N on O's site in ZrSiO4 (space group I41/amd) (charge +3, spin 1, about C1 symmetry, nucleus: Zr with 8 O at 2.02 to 2.71 Å, 3.68 Å from the atom with the most spin) was studied in r2SCAN on HSE06 geometries (remark: this charge is never the stable one; a lower, rearranged state exists), where its quadrupole coupling eQVzz/h of ⁹¹Zr equals -50.6 MHz and its net spin on the atom (in its Voronoi cell) equals 0.007 electrons.